Simulation summary

triclinic Ba2Mg7F18 (P-1, no. 2) was studied in r2SCAN, where its nearest neighbours (Mg–F) equals 1.91 Å and its nearest neighbours (Ba–F) equals 2.73 Å.

monoclinic Ba6As2PN (P21/c, no. 14) was studied in r²SCAN+rVV10, where its nearest neighbours (Ba–N) equals 2.75 Å, its nearest neighbours (Ba–P) equals 3.11 Å and its nearest neighbours (Ba–As) equals 3.27 Å.

Within r2SCAN, α-KAl(NH2)4 is found to have a nearest neighbours (N–H) of 1.01 Å, a nearest neighbours (Al–N) of 1.85 Å and a nearest neighbours (K–N) of 2.96 Å.

tetragonal Ag2RhGa (P4/mmm, no. 123) was studied in r2SCAN, where its nearest neighbours (Ag–Ag) equals 2.68 Å and its nearest neighbours (Rh–Ga) equals 2.68 Å.

Within r²SCAN+rVV10, monoclinic NaSH·H2O (C2/m, no. 12) is found to have a nearest neighbours (O–H) of 0.99 Å, a nearest neighbours (H–S) of 1.35 Å and a nearest neighbours (Na–O) of 2.31 Å.

Ba2MnS3 (Cmcm) was studied in r²SCAN+rVV10, where its nearest neighbours (Mn–S) equals 2.36 Å and its nearest neighbours (Ba–S) equals 3.11 Å.

Within r2SCAN, rhombohedral Sc4Pd3Au (R-3m, no. 166) is found to have a nearest neighbours (Sc–Pd) of 2.80 Å and a nearest neighbours (Sc–Au) of 2.89 Å.

monoclinic KCuZrTe3 (P21/m, no. 11) was studied in r²SCAN+rVV10, where its nearest neighbours (Cu–Te) equals 2.60 Å, its nearest neighbours (Zr–Te) equals 2.83 Å and its nearest neighbours (K–Te) equals 3.45 Å.

Within r2SCAN, hexagonal ThMgHg (P-62m, no. 189) is found to have a nearest neighbours (Mg–Hg) of 2.93 Å and a nearest neighbours (Th–Hg) of 3.20 Å.

Within r²SCAN+rVV10, rhombohedral C30H25BBr3N6Tl (R3, no. 146) is found to have a nearest neighbours (C–H) of 1.08 Å, a nearest neighbours (B–H) of 1.20 Å, a nearest neighbours (C–N) of 1.34 Å, a nearest neighbours (C–C) of 1.39 Å, a nearest neighbours (C–Br) of 1.88 Å and a nearest neighbours (Tl–N) of 2.59 Å.

cubic ZrCoZnAl (F-43m, no. 216) was studied in r2SCAN, where its nearest neighbours (Co–Al) equals 2.69 Å, its nearest neighbours (Zr–Co) equals 2.69 Å and its nearest neighbours (Zr–Zn) equals 2.69 Å.

Within r2SCAN, Ba3H2As4O14 (C2/c) is found to have a nearest neighbours (H–O) of 1.00 Å, a nearest neighbours (As–O) of 1.65 Å and a nearest neighbours (Ba–O) of 2.66 Å.

orthorhombic Mg2Pd3Ag3 (Pmmm, no. 47) was studied in r2SCAN, where its nearest neighbours (Mg–Pd) equals 2.72 Å, its nearest neighbours (Pd–Ag) equals 2.77 Å and its nearest neighbours (Ag–Ag) equals 2.80 Å.

Within r2SCAN, orthorhombic Y2Ni (Pnma, no. 62) is found to have a nearest neighbours (Y–Ni) of 2.64 Å.

Within r2SCAN, La2HfN2S2 (I4/mmm) is found to have a nearest neighbours (Hf–N) of 2.12 Å, a nearest neighbours (Hf–S) of 2.60 Å and a nearest neighbours (La–N) of 2.75 Å.

CuIrTeO6 (P-31c) was studied in r2SCAN, where its nearest neighbours (Te–O) equals 1.96 Å, its nearest neighbours (Ir–O) equals 1.99 Å and its nearest neighbours (Cu–O) equals 2.13 Å.

Within r²SCAN+rVV10, monoclinic Nb2RhSe6 (C2/m, no. 12) is found to have a nearest neighbours (Rh–Se) of 2.43 Å and a nearest neighbours (Nb–Se) of 2.59 Å.

orthorhombic ordered EuGe0.75Si0.25 (Pmm2, no. 25) was studied in r2SCAN, where its nearest neighbours (Ge–Si) equals 2.53 Å, its nearest neighbours (Ge–Ge) equals 2.58 Å, its nearest neighbours (Eu–Ge) equals 3.15 Å and its nearest neighbours (Eu–Si) equals 3.16 Å.

monoclinic Rb2InBr3 (C2/c, no. 15) was studied in r²SCAN+rVV10, where its nearest neighbours (In–Br) equals 2.92 Å and its nearest neighbours (Rb–Br) equals 3.40 Å.

monoclinic Li2LaCeS4 (P2/m, no. 10) was studied in r2SCAN, where its nearest neighbours (Li–S) equals 2.81 Å, its nearest neighbours (Ce–S) equals 2.85 Å and its nearest neighbours (La–S) equals 2.88 Å.

monoclinic Li2PbRuF8 (C2/m, no. 12) was studied in r2SCAN, where its nearest neighbours (Ru–F) equals 1.86 Å, its nearest neighbours (Li–F) equals 1.90 Å and its nearest neighbours (Pb–F) equals 2.39 Å.

orthorhombic Ac3FeO6 (Cmc21, no. 36) was studied in r²SCAN+U, where its nearest neighbours (Fe–O) equals 1.90 Å and its nearest neighbours (Ac–O) equals 2.43 Å.

Within r2SCAN, orthorhombic Ta6W5Ir (Immm, no. 71) is found to have a nearest neighbours (Ta–W) of 2.77 Å and a nearest neighbours (Ta–Ir) of 2.79 Å.

monoclinic In2TiF8 (C2/m, no. 12) was studied in r²SCAN+U+rVV10, where its nearest neighbours (Ti–F) equals 1.87 Å and its nearest neighbours (In–F) equals 2.02 Å.

Within r2SCAN, monoclinic Nb5V2Mo4 (C2/m, no. 12) is found to have a nearest neighbours (V–Mo) of 2.63 Å and a nearest neighbours (Nb–Mo) of 2.69 Å.

Within r2SCAN, FeZnAl2 (P4/mmm) is found to have a nearest neighbours (Fe–Al) of 2.50 Å and a nearest neighbours (Zn–Al) of 2.66 Å.

Within r2SCAN, tetragonal YMg2Ga (P4/mmm, no. 123) is found to have a nearest neighbours (Mg–Mg) of 3.07 Å and a nearest neighbours (Y–Ga) of 3.07 Å.

Within r2SCAN, monoclinic Cs3K2TcO6 (C2/m, no. 12) is found to have a nearest neighbours (Tc–O) of 1.90 Å, a nearest neighbours (K–O) of 2.72 Å and a nearest neighbours (Cs–O) of 2.84 Å.

tetragonal Hf2VGe2 (P4/mbm, no. 127) was studied in r2SCAN, where its nearest neighbours (Ge–Ge) equals 2.55 Å, its nearest neighbours (V–Ge) equals 2.63 Å and its nearest neighbours (Hf–Ge) equals 2.66 Å.

tetragonal MgRh2In (P4/mmm, no. 123) was studied in r2SCAN, where its nearest neighbours (Mg–Rh) equals 2.73 Å and its nearest neighbours (Rh–In) equals 2.73 Å.

Within r2SCAN, tetragonal MgCu4ZnAl2 (P4/mmm, no. 123) is found to have a nearest neighbours (Cu–Al) of 2.54 Å, a nearest neighbours (Cu–Zn) of 2.54 Å and a nearest neighbours (Mg–Cu) of 2.62 Å.

Within r²SCAN+rVV10, trigonal RaPb2Br6 (P-31m, no. 162) is found to have a nearest neighbours (Pb–Br) of 3.02 Å and a nearest neighbours (Ra–Br) of 3.30 Å.